Computed values

DFT-r2SCAN gives wurtzite AlP, 180° domain wall, (21-30) wall plane (an IDB* with a kink every 2½ cells, whose step moves those kinks) (remark: not checked against measurements) a domain wall energy of 231.6 mJ/m², an Ea for one-step motion of the whole domain wall, per unit area of 165.7 mJ/m² and a polarization difference across the domain wall of 183.9 μC cm⁻².

rev-vdW-DF2//r2SCAN+rVV10 predicts that the etch step (*O)3SiH + HF(g) + H2O(g) → (*O)3SiF + H2(g) + H2O(g) (HF replacing H, with H2O as the proton's relay) on α-cristobalite SiO2(101) with 4.9 Si-H per nm² (1.63 nm² cell) (remark: r2SCAN+rVV10 missed its lab check on barriers) has an energy barrier from the adsorbed reactants to the transition state of 1.19 eV, a transition state energy ETS referenced to the free reactants of 0.44 eV and a backward activation energy Ea,b (adsorbed products as reference) of 2.03 eV.

ωB97M-V//ωB97X-D3(BJ) predicts that the gas-phase dissociative electron attachment e⁻ + TeH(NEtMe) → TeH + NEtMe⁻ (remark: not checked against measurements) has a reaction threshold energy from thermochemistry at 0 K of 1.03 eV.

DFT-r2SCAN gives a pair made of a magnesium atom occupying a hafnium lattice site and an oxygen vacancy in monoclinic HfO2 (#14) (in its lowest form at each charge) (remark: not checked against measurements) a min eig(Pij), elastic dipole tensor, q = -2, EF − E_VBM = 0 (positive for expansion) of -4.4 eV, a P2 (principal elastic dipole components ordered P1 ≤ P2 ≤ P3, positive = expansive), q = -2, EF = E_VBM of -2.5 eV and an elastic dipole tensor, max. principal value (q = -2, EF at VBM, > 0 for expansion) of 6.5 eV.